Computed values

DD-r2SCAN gives the C-F pair (C_Si–F_C) in 4H-SiC (at the h site of Si and the k site of C, spin moment 1 μB in charge state +2 and 0 μB in charge state +1) (remark: may be a broken-symmetry spin state; such values missed their lab check) a vertical emission energy for radiative electron capture at charge state +2 of 1.10 eV, a Franck-Condon photoionization energy for electron release from charge +1 of 2.25 eV, an Eem for hole capture at q = +1 (vertical, if radiative) of 1.25 eV and an E_opt (vertical), hole photoionization to the valence band from charge +2 of 2.40 eV.
HSE06 predicts that substitutional P on the O site in β-Ga₂O₃ (O site type: 3 × Ga at mean 1.91 Å, spin polarization 0 μB at q = +3 and 1 μB at q = +2, metastable minimum used for q = +3) (remark: it has rearranged away from the named sites; one charge is never the lowest (negative U); the host also self-traps holes; such energies were too low in their lab check) has an Eem for hole capture at q = +2 (vertical, if radiative) of 0.37 eV.
HISS gives the C-La pair (C_O–La_Hf) in monoclinic HfO₂ (O site type: 4 × Hf at mean 2.20 Å, spin polarization 0 μB at q = -1 and 1 μB at q = -2, metastable minimum used for q = -2) (remark: a lower electronic state was found; the host also self-traps holes; such values missed their lab check) an Eem for hole capture at q = -2 (vertical, if radiative) of 2.35 eV.
DD-r2SCAN gives Ga on Si's site next to Se on Si's site in diamond cubic Si (Fd-3m) (net spin 0 μB at charge +1 and 1 μB at charge 0) (remark: such values missed their lab check) a vertical emission energy for radiative electron capture at charge state +1 of 0.21 eV, a Franck-Condon photoionization energy for electron release from charge 0 of 0.30 eV, an Eem for hole capture at q = 0 (vertical, if radiative) of 0.85 eV and an E_opt (vertical), hole photoionization to the valence band from charge +1 of 0.93 eV.
r2SCAN predicts that substitutional N on the O site in ordered Hf₀.₅Zr₀.₅O₂ (Pc, monoclinic) (1Hf+2Zr-coordinated O site (mean 2.11 Å), net spin polarization 0 μB in the +3 charge state and 1 μB in the +2 charge state, +2 state taken in its metastable configuration) (remark: it has rearranged away from the named sites; such energies were too low in their lab check) has a vertical emission energy for radiative electron capture at charge state +3 of 0.24 eV.
DD-r2SCAN predicts that the Hf-vacancy pair (Hf_Si–Vac_N) in beta-Si₃N₄ (N site in a shell of 3 Si, mean radius 1.73 Å, charge states +1 and 0 with net moments of 0 μB and 1 μB respectively) (remark: such values missed their lab check) has a vertical emission energy for radiative electron capture at charge state +1 of 3.40 eV, a Franck-Condon photoionization energy for electron release from charge 0 of 5.21 eV, an Eem for hole capture at q = 0 (vertical, if radiative) of 1.74 eV and an E_opt (vertical), hole photoionization to the valence band from charge +1 of 3.55 eV.